Calculated properties

non-crystalline GeTeSe (atomic ratio Ge:Te:Se = 44:18:38)
functional: r2SCAN+rVV10
remark: a learned potential made the glass; this method failed its lab check; its conductivities tend to be low
Allen–Feldman (AF) thermal conductivity at T = 300 K: 0.169 W/(m K)
thermal diffusivity (300 K): 0.123 mm²/s

non-crystalline SiAsSe (atomic ratio Si:As:Se = 11:6:83)
functional: r2SCAN+rVV10
remark: a learned potential made the glass; this method failed its lab check; its conductivities tend to be low
Allen–Feldman (AF) thermal conductivity at T = 300 K: 0.129 W/(m K)
thermal diffusivity (300 K): 0.104 mm²/s

amorphous Ge18As5Te40S37
functional: r2SCAN+rVV10
remark: a learned potential made the glass; the alloy has partly unmixed; this method failed its lab check; its conductivities tend to be low
Allen–Feldman (AF) thermal conductivity at T = 300 K: 0.133 W/(m K)
thermal diffusivity (300 K): 0.109 mm²/s

non-crystalline SiCN:H (17 at.% Si, 64 at.% C, 5 at.% N and 14 at.% H, mass density 2.744 g cm⁻³)
functional: r2SCAN+rVV10
remark: a learned potential made the glass; the glass is under strong stress; this method failed its lab check; its conductivities tend to be low
Allen–Feldman (AF) thermal conductivity at T = 300 K: 1.32 W/(m K)
thermal diffusivity (300 K): 0.644 mm²/s